Computed values

C16H11N3 (P-1) by DFT-HSE06 -> calculated band gap 3.88 eV
KNiPO4 (R-3, rhombohedral) by r2SCAN+U -> hole mass (in the ab plane) 3.0 m_e
Ti3Sn5S12 (Pm, monoclinic) by r2SCAN+rVV10 -> formation energy -0.96 eV per atom
RhPd (R-3m, rhombohedral) by DFT-r2SCAN -> wavelength (dip in reflectance) 440 nm, reflectance (dip in reflectance) 73 %
Rb3K3CrBr8 (C2/m) by r2SCAN+U+rVV10 -> electron density of states mass 5.4 m_e, effective density of conduction states at 300 K 3.2e+20 per cm³, distance to the next conduction band of its spin 1.31 eV, distance to the conduction bottom of the other spin 1.54 eV, hole mass 24 m_e, hole density of states mass 7.2 m_e
MnFe3(PO4)4 (Pm, monoclinic) by r2SCAN+U -> elastic constant (C44) 51.7 GPa, elastic constant (C55) 49.7 GPa, elastic constant (C66) 32.6 GPa, elastic constant (C15) -1.1 GPa, elastic constant (C25) -2.9 GPa, elastic constant (C35) -0.3 GPa
Cs2ZrF6 (P-3m1) by DFT-r2SCAN -> energy above hull 0.0 meV/atom, cohesive energy 5.06 eV/atom, density 4.43 g/cm³
Y3Mg3Ir2Ga (P-62m, hexagonal) by DFT-r2SCAN -> volume 21.0 Å³ per atom
Cm2Ni2Cu (Immm, orthorhombic) by DFT-r2SCAN -> resistivity times mean free path along worst axis 27.9 ×10⁻¹⁶ Ω m²
Sc2Ti4Ga3N3 (C2/c, monoclinic) by DFT-r2SCAN -> electrons per atom (filled shells, Ga 4p) 2.4, band centre from the Fermi level (filled shells, Ga 4p) -3.11 eV, electrons per atom (filled shells, N 2p) 4.1, band centre from the Fermi level (filled shells, N 2p) -5.26 eV
MgInGaS4 (Imma) by DFT-r2SCAN -> quadrupole coupling size (In) 40.6 MHz, highest NQR line (In) 6.52 MHz, field gradient Vzz (Ga) -2.50 ×10²¹ V/m², field gradient's asymmetry (Ga) 0.85, quadrupole coupling size (Ga) 10.3 MHz, highest NQR line (Ga) 5.75 MHz
SrFeO3 (C2/m, monoclinic) by r2SCAN+U -> distance to the next valence band of its spin 0.21 eV
Rb2CoPt2S4 (C2/m, monoclinic) by DFT-HSE06 -> calculated band gap 2.01 eV
NbRhPt (Cmcm, orthorhombic) by DFT-r2SCAN -> elastic constant (C44) 125 GPa, elastic constant (C55) 149 GPa, elastic constant (C66) 110 GPa
Sc6CoTe2 (P-62m, hexagonal) by DFT-r2SCAN -> states at the Fermi level per eV per atom of its element (Sc 3d) 0.81, states at the Fermi level per eV per atom of its element (Co 3d) 0.52, states at the Fermi level per eV per atom of its element (Te 5s) 0.003, states at the Fermi level per eV per atom of its element (Te 5p) 0.040
ZnAl3 (R-3m, rhombohedral) by DFT-r2SCAN -> elastic constant (C11) 147 GPa, elastic constant (C12) 67.2 GPa, elastic constant (C13) 62.2 GPa, elastic constant (C33) 149 GPa, elastic constant (C44) 35.8 GPa, elastic constant (C14) 3.8 GPa